First-principles data

Formula & System & Functional & Remark & Result \\
\hline
clean (111) surface of copper & reaction [C2F3O2]* + Ru(tmm)(CO)3 → [C2F3O2]Ru(tmm)(CO)2* + CO (Ru(tmm)(CO)3 = tricarbonyl(trimethylenemethane)ruthenium) at a full inhibitor layer of CF3COOH (bound by CF3COOH → C2O2F3* + ½ H2; 6.1 per nm²), 1.48 nm² surface unit cell, gas-phase pressure of 10 Pa & transition-state theory on r²SCAN+rVV10 & not checked against measurements; a higher saddle may lie on the way; a spectator ligand has slipped on or left its metal; with estimated vibrations & log10 of the frequency factor for reaction of the adsorbed molecule in s⁻¹ at 250 °C 12.6; log10 of the rate constant from the adsorbed state in s⁻¹ at 250 °C -13.4; log10 of the reaction probability per impingement at T = 250 °C -28.8 \\
clean (0001) surface of ruthenium & reaction Si(OH)(OtBu)3 → Si(OH)(OtBu)2* + OtBu* (Si(OH)(OtBu)3 = tris(tert-butoxy)(hydroxy)silane) at a full inhibitor layer of aniline (bound by aniline → C6H6N* + ½ H2; 1.9 per nm²), 1.57 nm² surface unit cell, gas-phase pressure of 10 Pa & transition-state theory on r²SCAN+rVV10 & not checked against measurements; from a constrained structure, not a true saddle; the inhibitors move aside, over an unknown barrier; with estimated vibrations & log10 of the frequency factor for reaction of the adsorbed molecule in s⁻¹ at 250 °C 11.7; log10 of the rate constant from the adsorbed state in s⁻¹ at 250 °C -26.4 \\
β-Si₃N₄(0001) slab with coverages of 6.0 nm⁻² for Si-H and 6.0 nm⁻² for NH & reaction Si-H* + MoCl5 → Si-MoCl4* + HCl, 1.50 nm² surface unit cell, gas-phase pressure of 10 Pa & transition-state theory on r²SCAN+rVV10 & this method missed its lab check on sticking probabilities; an approximate top, which may be no true saddle; includes a rearrangement of the surface; the adsorbed molecule has a nearly broken bond & log10 of the frequency factor for reaction of the adsorbed molecule in s⁻¹ at 250 °C 13.2; log10 of the rate constant from the adsorbed state in s⁻¹ at 250 °C -0.7 \\
bare W(110) & reaction SiH(NMe2)3 → SiH(NMe2)2* + NMe2* (SiH(NMe2)3 = tris(dimethylamino)silane) at a full inhibitor layer of (dimethylamino)trimethylsilane (bound by SiMe3(NMe2) → SiC5H14N* + ½ H2; 2.0 per nm²), 1.48 nm² cell, gas at 10 Pa & transition-state theory on r²SCAN+rVV10 & not checked against measurements; from a constrained structure, not a true saddle; other bonds change too; the inhibitors move aside, over an unknown barrier; the top may be a constrained point on the way into the layer; with estimated vibrations & log10 of the frequency factor for reaction of the adsorbed molecule in s⁻¹ at 250 °C 12.1; log10 of the rate constant from the adsorbed state in s⁻¹ at 250 °C -1.7 \\
pristine TiN(100) & reaction [C2H3O2]* + MoF6 → F* + [C2H3O2]MoF5* at a full inhibitor layer of acetic acid (bound by AcOH → C2H3O2* + ½ H2; 5.6 per nm²), 1.78 nm² surface unit cell, gas-phase pressure of 10 Pa & transition-state theory on r²SCAN+rVV10 & not checked against measurements; each molecule is taken to wait as the bound ion; from a constrained structure, not a true saddle; the adsorbed precursor is ionized, so this holds only at about one per cell; with estimated vibrations & log10 of the frequency factor for reaction of the adsorbed molecule in s⁻¹ at 400 °C 10.8; log10 of the rate constant from the adsorbed state in s⁻¹ at 400 °C 6.5 \\
Si₀.₅Ge₀.₅(100) surface in which each Si–Ge dimer has OH on Si and H on Ge, with the OH alternating between the two sides of the row & reaction MoCl5 → MoCl4* + Cl* (opening one of the surface's Si-Ge bonds), 1.22 nm² surface unit cell, gas-phase pressure of 10 Pa & transition-state theory on r²SCAN+rVV10 & this method missed its lab check on sticking probabilities; one random arrangement of the alloy; with estimated vibrations & log10 of the frequency factor for reaction of the adsorbed molecule in s⁻¹ at 250 °C 12.1; log10 of the rate constant from the adsorbed state in s⁻¹ at 250 °C 2.5 \\
(2×1)-reconstructed Si(100) with each dimer capped by one NH₂ and one H (NH₂ groups all on the same side of the row) & reaction [C4H9S]* + Ru(EtCp)2 → EtCp* + [C4H9S]Ru(EtCp) (Ru(EtCp)2 = bis(ethylcyclopentadienyl)ruthenium) at a full inhibitor layer of butanethiol (bound by BuSH + NH2* → C4H9S* + NH3; 3.4 per nm²), 1.18 nm² surface unit cell, gas-phase pressure of 10 Pa & transition-state theory on r²SCAN+rVV10 & not checked against measurements; from a constrained structure, not a true saddle; with estimated vibrations & log10 of the frequency factor for reaction of the adsorbed molecule in s⁻¹ at 250 °C 11.1; log10 of the rate constant from the adsorbed state in s⁻¹ at 250 °C -38.5 \\
native cobalt oxide, modelled as wurtzite CoO(0001) with 5.7 bridging OH/nm² & reaction O-H* + Mo(cht)(CO)3 → O-Mo(CO)3(cht·H)* (Mo(cht)(CO)3 = tricarbonyl(cycloheptatriene)molybdenum), 1.40 nm² surface unit cell, gas-phase pressure of 10 Pa & transition-state theory on r²SCAN+rVV10 & this method missed its lab check on sticking probabilities; includes a rearrangement of the surface; the adsorbed molecule has a nearly broken bond; with estimated vibrations & log10 of the frequency factor for reaction of the adsorbed molecule in s⁻¹ at 250 °C 10.9; log10 of the rate constant from the adsorbed state in s⁻¹ at 250 °C -0.5 \\
Mo(110), with half a layer of O in threefold hollows (2×1) & reaction Ru(EtCp)2 → Ru(EtCp)* + EtCp* (Ru(EtCp)2 = bis(ethylcyclopentadienyl)ruthenium), 1.12 nm² cell, gas at 10 Pa & transition-state theory on r²SCAN+rVV10 & this method missed its lab check on sticking probabilities; a higher saddle may lie on the way; crowded by its periodic images; with estimated vibrations & log10 of the frequency factor for reaction of the adsorbed molecule in s⁻¹ at 250 °C 12.6 \\
clean (0001) surface of cobalt & reaction [C4H9O3P]H* + MoO2Cl2 → [C4H9O3P]MoOCl2(OH)* at a full inhibitor layer of butylphosphonic acid (bound by BuPO3H2 → PC4H10O3* + ½ H2; 5.4 per nm²), 1.47 nm² surface unit cell, gas-phase pressure of 10 Pa & transition-state theory on r²SCAN+rVV10 & not checked against measurements; a higher saddle may lie on the way; an unconfirmed saddle; with estimated vibrations & log10 of the frequency factor for reaction of the adsorbed molecule in s⁻¹ at 400 °C 12.4; log10 of the rate constant from the adsorbed state in s⁻¹ at 400 °C -0.8 \\
a-HfO₂ with a surface OH coverage of 6.7 per nm² & reaction O-H* + HfCp(NMe2)3 → O-Hf(C5H5)(NMe2)2* + HNMe2 (HfCp(NMe2)3 = (cyclopentadienyl)tris(dimethylamido)hafnium) at a full inhibitor layer of 1-octanethiol (bound by OctSH + OH* → C8H17S* + H2O; 4.2 per nm²), 1.19 nm² surface unit cell, gas-phase pressure of 10 Pa & transition-state theory on r²SCAN+rVV10 & not checked against measurements; from a constrained structure, not a true saddle; one patch of a glass that a learned potential made; with estimated vibrations & log10 of the frequency factor for reaction of the adsorbed molecule in s⁻¹ at 250 °C 8.1; log10 of the rate constant from the adsorbed state in s⁻¹ at 250 °C -112.9 \\
(0001) facet of wurtzite-type ZnO bearing 5.6 bridging hydroxyl (OH) groups per square nanometer & reaction O-[C3H9Si]* + Ru(EtCp)2 → O-Ru(EtCp)* + [C3H9Si]EtCp (Ru(EtCp)2 = bis(ethylcyclopentadienyl)ruthenium) at a full inhibitor layer of (dimethylamino)trimethylsilane (bound by SiMe3(NMe2) + H* → SiC3H9* + C2H7N; 2.8 per nm²), less one molecule per cell,, 1.44 nm² surface unit cell, gas-phase pressure of 10 Pa & transition-state theory on r²SCAN+rVV10 & not checked against measurements; from a constrained structure, not a true saddle; the polar slab has an unscreened field; with estimated vibrations & log10 of the frequency factor for reaction of the adsorbed molecule in s⁻¹ at 250 °C 12.9; log10 of the rate constant from the adsorbed state in s⁻¹ at 250 °C -34.8 \\